Formula	Symmetry	Case	Method	Result
double perovskite Ba₂MgMoO₆	-	magnesium-site vacancy (VMg), Δμ at the growth limit of lowest defect ΔHf	r2SCAN with HSE06 band edges	defect formation energy at mid-gap 1.77 eV
GeSe₂	Ibam	(110) face, Se termination above Se and 2 Ge, from the bulk band edges	HSE06 hybrid DFT	VBM depth below vacuum 6.3 eV